First-principles data

Within r²SCAN, iron thioindate (space group #227) is found to have a magnetic moment of 0.6 μB per atom.
Within PBE+SOC, titanium disilicide (space group #225) is found to have a magnetic moment of 0.0 μB per atom.
Within PBE, ZrCo2P12 (space group #15) is found to have a magnetic moment of 0.0 μB per atom.
Within TPSS, perovskite-type Mn4C (-3% biaxial strain in the (111) plane, other dimensions held) (remark: doubtful) is found to have a magnetic moment of 0.1 μB per atom.